Computed values

Q: What does PBEsol give for anti-site disordering in OsSi [#221] (degree of long-range order η = 0.75, 1 for perfect order, 0 for a random alloy) (remark: the lattice partly rebuilt itself on relaxing)?
A: The typical Os–Os nearest-neighbor distance is 2.80 Å, the typical nearest-neighbor distance from Os to Si is 2.43 Å and the typical Si–Si nearest-neighbor distance is 2.64 Å.

Task: estimate the PBEsol result for randomly placed Al vacancies in Os2Al3 [I4/mmm] (6.0 per 100 lattice sites, or 10% of the Al sites).
Answer: typical Os–Os nearest-neighbor distance 2.96 Å, typical nearest-neighbor distance from Os to Al 2.51 Å and typical Al–Al nearest-neighbor distance 2.64 Å